First-principles data

HSE06 hybrid DFT run on In4AsP3 in P-43m, magnesium at an interstitial site (Mg_i), ordered compound, μi set to the pure elements (remark: a lower state may be missing; not checked against measurements) finished: energy of defect formation with the Fermi level at the gap centre = 0.03 eV, thermodynamically stable charge state at EF = E_VBM + Eg/2 = 2 e, defect formation energy of the +2 charge state for EF at the valence band edge = -1.11 eV
HSE06 hybrid DFT run on free-standing monolayer MoS2 (2H) under 2% biaxial tension (remark: such values missed their lab check) finished: VBM w.r.t. vacuum = -6.28 eV
harmonic transition-state theory on r2SCAN+rVV10//rev-vdW-DF2 run on Mo(110) surface reaction step Al(CH3)3(s) + MoO2F2(s) → Al(CH3)3F(s) + MoO2F(s), with (s) denoting an adsorbed surface species (remark: the same calculation in rev-vdW-DF2 missed its lab check on barriers; only an estimate, as no saddle converged; further bonds break past the saddle) finished: log10 k_fwd (s⁻¹ per site, unit coverages) at 200 °C = 8.9, log10 k_fwd (s⁻¹ per site, unit coverages) at 300 °C = 9.7, log10 k_fwd (s⁻¹ per site, unit coverages) at 400 °C = 10.3, log10 kb (s⁻¹ per site, unit coverages) at 300 °C = 7.6
LAK ΔSCF on r2SCAN geometries run on amorphous In-Zn oxide (In:Zn = 5:1), In atom (neighbours O at 2.05, 2.06, 2.13 and 2.14 Å; H at 1.92 Å; nearest metal Zn at 3.06 Å; 1.92 Å from the defect) at an O vacancy holding two H (charge +2; as one H on metal and a hydroxyl; the missing O was bonded to 3 In; nearest metals In at 2.1 Å, In at 2.1 Å, In at 2.3 Å, In at 3.4 Å and In at 3.6 Å) (remark: not checked against measurements; a learned potential made the glass; includes a lasting rearrangement of the glass; without the cell's charged background, about 0.2 eV higher per unit of positive charge) finished: XPS chemical shift ΔEb of the In 3d level relative to its mean in the defect-free film = 0.10 eV
r2SCAN with HSE06 band edges run on o-hafnia in Pca2_1, lanthanum-for-hafnium substitution (La_Hf), Δμi = 0 for all elements, relative to the elemental phases (remark: not checked against measurements) finished: energy of defect formation with the Fermi level at the gap centre = 1.81 eV, thermodynamically stable charge state at EF = E_VBM + Eg/2 = -1 e
DFT-LDA run on vacancy-compensated La-doped ZrO2 (monoclinic, P21/c) with 6.25% La on cation sites and 1.56% vacancies on O sites, epitaxially strained to the (001) plane of the polar phase at 0% biaxial strain, in its own lowest-energy orientation, single Zr30La2O63 SQS (remark: not checked against measurements) finished: orientationally averaged static dielectric constant, clamped cell = 20.1, static relative permittivity perpendicular to the film plane, strain held fixed, long axis along the normal and twofold axis lying in the plane = 16.9, average high-frequency dielectric constant ε∞ = 5.30, smallest principal component of the clamped static dielectric tensor = 16.7, intermediate principal value of the clamped static dielectric tensor = 21.2, largest principal static dielectric constant at fixed strain = 22.3
HSE06 ΔSCF on r2SCAN+rVV10 geometries run on SiO2 (amorphous, 4.1 surface OH per nm²), Cl atom (bonded to Ga; one of 3 alike) of intact adsorbed GaCl3, areal coverage of 0.69 per square nanometer (remark: its lab check passed, but had no case like this; one small patch, and a learned potential made the glass; the surface is metastable, as it has a lower form) finished: Cl 2p3/2 core ionization energy (relative to the vacuum level of the surface with no adsorbate, calibrated using one experimental peak) = 204.68 eV
r2SCAN meta-GGA run on InGaZnO4 (IGZO) in P2/m, tungsten-oxygen pair (W_In–O_i), row-ordered Ga/Zn, charge state +3, at the In site coordinated by 6 O (2.17–2.23 Å) and the O site coordinated by 1 Ga (1.94 Å) and 3 In (2.21–2.23 Å) (remark: such values missed their lab check, which had only other elements) finished: initial-state In 3d BE shift vs. pristine bulk (one atom, 3.1 Å from defect center) = 0.89 eV, initial-state In 3d BE shift vs. pristine bulk (one atom, 3.2 Å from defect center) = 0.94 eV, initial-state Zn 2p ΔBE referenced to the defect-free host (1 atom, distance to defect center 3.3 Å, algebraic minimum over 2 nonequivalent sites at that distance) = 0.85 eV, initial-state chemical shift of the zinc 2p binding energy, referenced to the perfect lattice, for the atom with the higher value of 2 distinct kinds lying 3.3 Å from the centre of the defect = 1.00 eV, initial-state Ga 2p BE shift vs. pristine bulk (one atom, 3.3 Å from defect center) = 1.01 eV, initial-state In 3d BE shift vs. pristine bulk (one atom, 3.4 Å from defect center) = 1.17 eV